Simulation summary

Calculations on NaGeBiTe3 (space group P3m1) (+1% uniaxial strain along [0001]) with rMGGAC yield a mean electron effective mass of 0.26 electron masses. With PBEsol+D3(BJ), we obtain for NaCaLuH6 (space group P-6, No. 174) (biaxially strained by +1.6% in the (11-20) plane) (remark: doubtful) a mean electron effective mass of 1.05 electron masses. Calculations on GeFBr (space group P21/m, No. 11) (using the SnFBr cell parameters) with hybrid DFT (HSE06) yield a mean electron effective mass of 0.76 electron masses. Calculations on Sr2SH2 (space group P-3m1) with SG4 yield a mean electron effective mass of 0.58 electron masses. With N12, we obtain for In2Al2STe3 (space group P3m1) a mean electron effective mass of 0.18 electron masses. With DFT (r2SCAN), we obtain for Cs2Cu2HfSe4 (space group C2, No. 5) (remark: doubtful: the gap is so narrow that the bands may be inverted) a mean electron effective mass of 1.80 electron masses. With hybrid DFT (HSE06), we obtain for LiS (space group P63/mmc) (+4.5% biaxial strain in the (0001) plane, other dimensions held) a mean electron effective mass of 0.71 electron masses. With r²SCAN+D3(BJ), we obtain for InGaAlTe3 (space group Cm, No. 8) (biaxially strained by +2.4% in the (001) plane) a mean electron effective mass of 0.26 electron masses.